Computed values

CoAl4 (Cmmm)
functional: DFT (r2SCAN)
CIE L*: 81
color coordinate a*: 1
b*: 4
CIELAB chroma: 4

BaNi2Ge2 (C2/m)
functional: DFT (r2SCAN)
CIE L*: 73
color coordinate a*: 2
b*: 10
CIELAB chroma: 10

Mg7Pd2Ga2 (C2/m)
functional: DFT (r2SCAN)
CIE L*: 88
color coordinate a*: -1
b*: -1
CIELAB chroma: 1

Mg8CuIn2 (Immm)
functional: DFT (r2SCAN)
CIE L*: 91
color coordinate a*: 0.00
b*: -2
CIELAB chroma: 2